Simulation summary

At the DD-RSH-CAM level, substitutional Pt on the Ga site in wurtzite gallium nitride [P63mc, no. 186] shows a shortest Pt–N bond length, q = +3 of 1.90 Å, an off-center displacement of Pt (charge state +3) of 0.07 Å, a shortest Pt–N bond length, q = +2 of 1.95 Å, an off-center displacement of Pt (charge state +2) of 0.08 Å, a shortest Pt–N bond length, q = +1 of 2.01 Å and an off-center displacement of Pt (charge state +1) of 0.02 Å.
At the r2SCAN level, substitutional Pt on the Si site in β-silicon nitride [P63/m, no. 176] (remark: this charge state isn't settled) shows a shortest Pt–N bond length, q = 0 of 1.89 Å, an off-center displacement of Pt (charge state 0) of 0.42 Å, a shortest Pt–N bond length, q = -1 of 1.98 Å, an off-center displacement of Pt (charge state -1) of 0.41 Å, a shortest Pt–N bond length, q = -2 of 2.00 Å and an off-center displacement of Pt (charge state -2) of 0.41 Å.